Simulation summary

InRh12Sb10Se13(10-11) surface in P3 by DFT-r2SCAN (remark: on the InSbSe4 side of (10−11), with the saddle 0.59 eV below the gas) -> r2SCAN E_act for surface dissociation of H2 (gas-phase initial state) 0 eV
YTa3N6 in P21/m, neutral V_Ta defect by DFT-r2SCAN -> M_tot(with vacancy) − M_tot(pristine) 0.00 μ_B
RaPdSi in Pnma, (001) surface by DFT-r2SCAN -> E_vac − EF 2.28 eV
RbNb3Mo2O14(0001) surface in R-3m, slab: large by learned potential, on a structure that it relaxed and DFT didn't -> OH adsorption energy from a machine learning potential (structure relaxed with that potential, not DFT) 2.48 eV
iron oxyfluoride in Pbam by r2SCAN+U -> modulus of rigidity 67 GPa, modulus of elasticity 173 GPa
RbSrCl3 in Pnma by DFT-HSE06 -> computed Eg 6.69 eV
Fe3Pd2Au in C2/m by DFT-r2SCAN -> ΔHf -0.05 eV per atom
CaSnF6(11-20) surface in P-31c, against: CdTe by band alignment (HSE06, as a correction to r2SCAN+rVV10) (remark: about 0.8 eV less on a face of like energy) -> E_CBM − E_CBM(CdTe) for the most stable facet in HSE06 0.17 eV, lower of the HSE06 electron and hole injection barriers from CdTe 0.17 eV
uranyl selenite in C2/c by r2SCAN+D4 -> ΔHf -2.19 eV per atom [experiment: UO2(SeO3) (α): formation enthalpy = -1522.1 kJ/mol (298.15 K, solution calorimetry)]
Nb2Ni3Si in P63/mmc by DFT-PBEsol -> ΔHf -0.52 eV per atom
tin disulfide in R-3m by r2SCAN+rVV10 -> modulus of rigidity 22 GPa, modulus of elasticity 55 GPa
NaHfO(AsO4) in Pna21, (100)-oriented surface by DFT-r2SCAN (remark: may be polar) -> γ_surf 1.01 J/m²
Ni2CuAl3 in P-3m1 by DFT-r2SCAN -> bulk modulus B 164 GPa
MnGa14SnAs16 in I-42m by DFT-r2SCAN -> modulus of rigidity 43 GPa, modulus of elasticity 107 GPa
Pd2Cu9Au2Zn3Sb2(001) surface in I4/mmm, slab: large by learned potential, on a structure that it relaxed and DFT didn't -> S adsorption energy from a machine-learned potential (geometry optimized with that potential, not DFT) 0.25 eV
RbZnSb in P4/nmm by r2SCAN+rVV10 -> average volume per atom 30.4 A^3/atom
ThAuIn(331) surface in F-43m by DFT-r2SCAN (remark: may be polar) -> γ_surf 1.42 J/m²
Sc4Zr2Cu8Be12Zn3 in I4/mmm by DFT (LDA) -> magnetization M 0.00 Bohr magnetons per atom
Hg2Cd2TeSe3 in C2 by DFT-HSE06 -> computed Eg 0.65 eV
gupeiite (triiron silicide) by DFT-r2SCAN -> degree of elongation of the equilibrium particle shape 1, Wulff shape flatness 1, average surface energy of the equilibrium crystal shape 2.22 J/m², formation energy of a 5 nm nanoparticle -0.013 eV per atom, Wadell sphericity of the Wulff polyhedron 0.97
KSc4Zr4Nb2C9F2 in R-3m by r2SCAN+rVV10 -> ΔHf -1.23 eV per atom
Ga3Si4S3 in P-3m1, H_i defect by r2SCAN+rVV10, against HSE06's band edges -> donor ionization energy ΔED from the conduction band edge 0.78 eV, acceptor transition level relative to the valence band maximum 0.45 eV, energy separation between the deepest defect level and the nearest band edge 0.45 eV, ΔE_form(H_i, q = +1) at the VBM 1.36 eV
AgTa2F12 in P-1 by r2SCAN+D4 -> ΔHf -3.08 eV per atom
iridium trioxide(110) surface in Im-3 by DFT-r2SCAN -> E_vac − EF 6.84 eV